DFT results

Formula	Symmetry	Case	Functional	Remark	Result
bare monoclinic HfO2(-111)	-	surface O atom (bonded to 3 Hf, and to Zr of the adsorbate; 0.4 Å below the adsorbate-free surface's top heavy atom) beside intact adsorbed ZrCl4, coverage 0.76 per nm²	r2SCAN ΔSCF on r2SCAN+rVV10 geometries	its lab check passed, but had no case like this; partly dissociated, with a bond stretched by over 18%	core-level O 1s binding energy (from the vacuum level of the adsorbate-free surface, calibrated to one measured line) 535.66 eV; core-level O 1s binding-energy shift (relative to the substrate's own line) 0.18 eV; initial-state part of the O 1s shift (relative to the substrate's own line) 0.17 eV; final-state (screening) part of the O 1s shift (relative to the substrate's own line) 0.01 eV
the gas-phase ion-pair formation e⁻ + IrH(PF3)2 → Ir(PF3)2⁺ + H⁻ + e⁻	-	-	B2GP-PLYP-D3(BJ)//ωB97X-D3(BJ)	not checked against measurements	thermochemical threshold energy at 0 K 10.18 eV
Nb-doped monoclinic ZrO<sub>2</sub> (P21/c) with 12.5% of cation sites doped and charge-compensating cation vacancies on 3.12% of cation sites	-	fully relaxed Zr<sub>27</sub>Nb<sub>4</sub>O<sub>64</sub> supercell, one special quasi-random structure	GGA-PBEsol	not checked against measurements	shortest edge of the pseudocubic cell 5.107 Å; middle edge of the pseudocubic cell 5.198 Å; longest edge of the pseudocubic cell 5.269 Å
cleavage of the Si–Si bond in the Si cluster model Si(OH)<sub>3</sub>-SiH<sub>3</sub> by HF in water	-	1 further explicit water, etchant at 1 mol/L, associative path	ωB97M-V/SMD//B3LYP-D4	this method missed its lab check; the change with temperature is unreliable	Gibbs energy barrier at 80 °C (largest rise from the reactants or any minimum reached first) 103.1 kJ/mol; log10 of the Eyring rate per bond in s⁻¹ (80 °C, 1 mol/L of etchant) -2.4
gas-phase dissociative electron attachment e⁻ + HfCpF2 → HfCpF⁻ + F	-	-	PBE0-D3(BJ)//ωB97X-D3(BJ)	not checked against measurements	thermochemical threshold energy at 0 K 6.12 eV
Al (aluminium)	#225	W_Al + O_i defect complex, 108-site supercell, pair separation 4.31 Å, 1 common host neighbor, O coordinated by 4 Al	r2SCAN meta-GGA	-	shortest O-Al distance 1.86 Å
C	Fd-3m	Cl on C's site, charge 0, spin 3/2, about C2v symmetry, nucleus: Cl with 4 C at 1.72 to 2.05 Å, part of the defect, 2.05 Å from the atom with the most spin	HSE06 hybrid DFT	the ground state is unsure; the isotropic part lacks core polarization; in a test radical the isotropic part was over 25% off the all-electron value	isotropic ³⁵Cl hyperfine coupling a 368 MHz; axial ³⁵Cl hyperfine coupling b (A∥ = a + 2b) -16.3 MHz
TiN(111), with a full layer of NH in the places of the next N	-	MoO2Cl2 adsorbed, 0.93 nm² cell	transition-state theory on r2SCAN+rVV10	not checked against measurements; crowded by its periodic images; the adsorbed molecule is an ion	Arrhenius activation energy of molecular desorption (250 °C) 1.05 eV; log10 of the prefactor of molecular desorption in s⁻¹ (250 °C) 16.1; log10 of the rate constant of molecular desorption in s⁻¹ (150 °C) 3.6; log10 of the rate constant of molecular desorption in s⁻¹ (250 °C) 6.0; log10 of the rate constant of molecular desorption in s⁻¹ (350 °C) 7.6; log10 of the rate constant of molecular desorption in s⁻¹ (450 °C) 8.7
Ca-Si co-doped wurtzite AlN with 16.7% Ca and 16.7% Si on the cation sites	-	fully relaxed Al<sub>32</sub>Ca<sub>8</sub>Si<sub>8</sub>N<sub>48</sub> supercell, one special quasi-random structure	GGA-PBEsol	-	static permittivity perpendicular to c (at fixed strain) 9.70; static permittivity along c (at fixed strain) 11.51
clean AlN(000-1)-2×2 with Al adatoms	-	reaction H2(g) → H* + H* (dissociative adsorption; H goes to the Al adatom and H to the N rest atom) at an adatom and the nearest rest atom (bare Al and bare N), 1.00 nm² cell	HSE06-D3(BJ)//r2SCAN+rVV10	r2SCAN+rVV10 missed its lab check on barriers	activation barrier (from the adsorbed state) 0.38 eV; transition-state energy (relative to the separated reactants) 0.13 eV; reverse barrier 2.86 eV
the reaction Ir(hfac)* + H* → Ir* + Hhfac* on Ir(211)	-	Hhfac: hexafluoroacetylacetone (enol), hfac: hexafluoroacetylacetonate	r2SCAN+rVV10//rev-vdW-DF2	the same calculation in rev-vdW-DF2 missed its lab check; the saddle is only one stage's, and another may be higher; DFT didn't follow the whole path	activation barrier from the separately adsorbed reactants 1.96 eV
1T-HfS2	P-3m1	Sc on Hf's site	HSE06 + a hydrogenic model with r2SCAN's band mass	less sure for a partly filled d or f shell; not checked against measurements	transition level above valence band (0/-1) 0.03 eV; transition level below conduction band (0/-1) 1.80 eV
reaction H<sub>2</sub>O + Si(OH)<sub>3</sub>(OSiF<sub>3</sub>) → SiF<sub>3</sub>(OH) + Si(OH)<sub>4</sub> in aqueous solution	-	undissociated species, c = 1 mol/L, pure H2O as implicit solvent only	PBE0-D3(BJ)/SMD//B3LYP-D4	checked against only a few measurements	Gibbs energy of reaction at 25 °C -0.2 kJ/mol
elementary step cyclo[C(C(CH<sub>3</sub>)<sub>2</sub>)CH(O)CHC(CH<sub>2</sub>)CHCH]* + O* -> cyclo[C(C(CH<sub>2</sub>)(CH<sub>3</sub>))CH(O)CHC(CH<sub>2</sub>)CHCH]* + OH* on the Ru(0001) surface	-	-	RPBE//rev-vdW-DF2	not checked against measurements	reaction energy (each species adsorbed separately) 0.09 eV
polar Pca2₁ Hf<sub>0.5</sub>Zr<sub>0.5</sub>O<sub>2</sub> containing Zn on 3.12% of cation sites together with compensating O-site vacancies on 1.56% of O sites	-	(001) epitaxial film, +2% biaxial strain, alloy modeled by one Zr<sub>16</sub>Hf<sub>15</sub>ZnO<sub>63</sub> SQS	r2SCAN+rVV10	not checked against measurements	mean static permittivity (at fixed strain) 25.2; static permittivity normal to the film (at fixed strain) 26.4; mean optical permittivity 4.84; static permittivity along the long axis a (at fixed strain) 21.0; static permittivity along b (at fixed strain) 28.2; static permittivity along the polar axis c (at fixed strain) 26.4
gas-phase ion-pair formation e⁻ + Ir(C5Me5)(CO)2 → Ir(CO)2⁻ + C5Me5⁺ + e⁻	-	-	r2SCAN-D4//ωB97X-D3(BJ)	not checked against measurements	thermochemical threshold energy at 0 K 8.43 eV
α-diarsenic tritelluride	#12	In incorporated on the As sublattice (In<sub>As</sub>), at the 4i position with 6 Te nearest neighbours at 2.87 Å on average	r2SCAN+rVV10	-	distance from the In atom to its nearest neighbour, Te (charge 0) 2.91 Å; displacement of the In atom from the lattice site (charge 0) 0.05 Å
BaZrO<sub>3</sub> in its perovskite form	-	(110) film at -2% biaxial strain, space group Imma, pseudocubic axes a ≤ b, single domain at 0 K and fixed strain	DFT-LDA	not checked against measurements	permittivity between fields of ±1 MV/cm (normal to the film) 41.9; polarization induced by 1 MV/cm (normal to the film) 3.62 μC/cm²; energy density stored at 1 MV/cm (normal to the film) 1.82 J/cm³
F-terminated Si(111) with one F per top-layer Si atom	-	etch step (*Si)3Si• + CF4(g) → (*Si)3SiF + CF3(g) (the dangling bond taking F from CF4), lateral cell area of 1.15 nm²	RPBE//r2SCAN+rVV10	r2SCAN+rVV10 missed its lab check on barriers; semilocal DFT tends to lower or remove radicals' barriers	activation barrier (from the adsorbed state) 0.97 eV; transition-state energy (relative to the separated reactants) 1.10 eV; reverse barrier (from the adsorbed products) 1.13 eV; overall barrier (largest rise from any state to a later one, desorption included) 1.10 eV
amorphous InGaZnO4 of low density (4.75 g/cm³)	-	In atom (bonded to 4 O at 2.01 to 2.10 Å), defect-free, quenched sample 2	LAK on r2SCAN geometries	such values missed their lab check, which had only other elements; a learned potential made the glass	quadrupole coupling C_Q of ¹¹⁵In -112 MHz
rutile tin(IV) oxide	-	H–Ga defect pair (H<sub>i</sub>–Ga<sub>Sn</sub>), minimum-energy configuration at every charge state	DD-r2SCAN	not checked against measurements	relaxation volume (charge 0) -2.3 Å³; slope of the formation energy with tensile biaxial strain in the (001) plane (charge 0) 1 meV/%; slope of the formation energy with tensile strain under uniaxial stress along [100] (charge 0, minimum over orientations) -23 meV/%; slope of the formation energy with tensile strain under uniaxial stress along [100] (charge 0, maximum over orientations) 24 meV/%
Mo (molybdenum)	#229	P interstitial (P<sub>i</sub>)	LAK + defect scattering theory	-	residual resistivity in the dilute limit 12.4 μΩ cm per at.%
gas-phase ion-pair formation e⁻ + (CF3CO)2O → CF3C(O)OCO⁻ (as loosely held pieces) + CF3⁺ + e⁻	-	parent molecule: trifluoroacetic anhydride	r2SCAN-D4//ωB97X-D3(BJ)	not checked against measurements	thermochemical threshold energy at 0 K 8.80 eV
gas-phase dissociative ionization e⁻ + AlCl2(NEt2) → AlCl2 + NEt2⁺ (rearranged) + 2 e⁻	-	-	ωB97M-V//ωB97X-D3(BJ)	not checked against measurements	thermochemical threshold energy at 0 K 9.10 eV
zero-bias (short-circuit) wurtzite Al<sub>0.67</sub>Sc<sub>0.33</sub>N(0001) capacitor with two SrO-terminated SrNbO<sub>3</sub>(001) contacts	-	8 cation planes thick, ordered alloy with zigzag chains of the rarer cation, cubic perovskite SrNbO3 strained to fit the film, abrupt single-domain model	PBEsol on r2SCAN+rVV10 geometries	the same calculation in HSE06 missed its lab check; an electrode reconstructed; carriers spilled into the film in r2SCAN+rVV10, so barriers and fields reflect a pinned band edge, not the interface	electron barrier (interface that the polarization points away from) 1.13 eV; electron barrier (interface that the polarization points toward) -0.96 eV; hole barrier (interface that the polarization points away from) 0.80 eV; hole barrier (interface that the polarization points toward) 2.88 eV
hexagonal lanthanum sesquioxide	-	H–Al defect pair (H<sub>i</sub>–Al<sub>La</sub>), minimum-energy configuration at every charge state	HSE06 hybrid DFT	not checked against measurements	relaxation volume (charge -1, Fermi level at the valence band top) -0.1 Å³; relaxation volume (charge -1, Fermi level at the conduction band bottom) -0.9 Å³; slope of the formation energy with tensile biaxial strain in the (001) plane (charge -1, Fermi level at the valence band top) 135 meV/%; slope of the formation energy with tensile strain under uniaxial stress along [100] (charge -1, Fermi level at the valence band top, minimum over orientations) -2 meV/%; slope of the formation energy with tensile strain under uniaxial stress along [100] (charge -1, Fermi level at the valence band top, maximum over orientations) 35 meV/%
Hf<sub>0.5</sub>Zr<sub>0.5</sub>O<sub>2</sub> (polar orthorhombic, Pca2_1) with Al on 6.25% of cation sites and O-site vacancies of which 1.56% of O sites are compensating and 3.12% uncompensated	-	σ = 0, Hf<sub>15</sub>Zr<sub>15</sub>Al<sub>2</sub>O<sub>61</sub> SQS (one configuration), homogeneous P reversal through Pbcm, O anions traversing the metal planes	r2SCAN+rVV10	not checked against measurements	switching barrier 142.5 meV per formula unit; energy of the reversed state relative to the start, with the dopants left in place 38.1 meV per formula unit; spontaneous polarization (half the charge switched along c) 70.9 μC/cm²
CF<sub>3</sub>CCHF⁻ + F fragmentation pathway of electron attachment to an isolated CF<sub>3</sub>CF=CHF molecule	-	parent molecule: (Z)-1,2,3,3,3-pentafluoropropene	ωB97M-V//ωB97X-D3(BJ)	not checked against measurements	thermochemical threshold energy at 0 K 2.54 eV
adsorbed AlH<sub>3</sub>(N(CH<sub>3</sub>)<sub>3</sub>) on Ni(111)	-	-	optB88-vdW//rev-vdW-DF2	the same calculation in rev-vdW-DF2 missed its lab check on binding energies	harmonic free energy of adsorption at 10 Pa (200 °C) -1.51 eV; harmonic free energy of adsorption at 10 Pa (300 °C) -1.25 eV; harmonic free energy of adsorption at 10 Pa (400 °C) -0.99 eV
Rh(111) under a methylated silica monolayer that faces it with 4 hydroxyl groups per Si8O12 cell	-	model low-k dielectric	RPBE+D4	not checked against measurements; an idealized interface; its dispersion energy is unsure	work of adhesion 0.47 J/m²
the reactant complex of the gas-phase reaction Hf(CH3O)3Cp + Si(NH2)4 → Hf(NHSi(NH2)3)(CH3O)2Cp + CH3OH	-	singlet; second reactant: a molecular model of an amino group; surface modeled: silicon nitride	PW6B95-D3(BJ)//ωB97X-D3(BJ)	not checked against measurements	enthalpy at 298 K relative to the separated reactants -53.9 kJ/mol
an α-In2Se3-type monolayer of In2Se3 in its polar form	-	the polar form is taken with its fourfold metal below and sixfold above, in an applied vertical field D/ε0, positive upward, atoms held fixed, steps are vacuum above minus below, without the applied field's own drop	r2SCAN+rVV10	not checked against measurements	electrostatic potential step at -2 V/nm -3038.7 mV; electrostatic potential step at -1 V/nm -2200.7 mV; electrostatic potential step at -0.4 V/nm -1697.9 mV; electrostatic potential step at 0 V/nm -1362.6 mV; electrostatic potential step at 0.4 V/nm -1027.4 mV; electrostatic potential step at 1 V/nm -524.3 mV